DFT results

Compound & Symmetry & Functional & Enthalpy of formation [eV atom⁻¹] \\
\hline
CsCdCmTe$_3$ & Cmcm & r²SCAN+rVV10 & -1.25 \\